Computed values

Calculations on RbK6NaO in P1 with r2SCAN yield a ρ × λ (worst axis) of 38.5 ×10⁻¹⁶ Ω m².

With r2SCAN, we obtain for Mn₂NiPtSb₂ in R3m a ρ × λ (worst axis) of 19.3 ×10⁻¹⁶ Ω m² and a spin polarisation of the current of 80 %.